First-principles data

RPBE predicts that K$_{2}$BaTe$_{2}$ (P-3m1) (compare: mixture) has a bandgap computed using the RPBE functional of 2.32 eV. RPBE predicts that Ir$_{2}$Zn$_{3}$Sn$_{5}$ (C2/c) (compare: mixture) has a bandgap computed using the RPBE functional of 0.00 eV.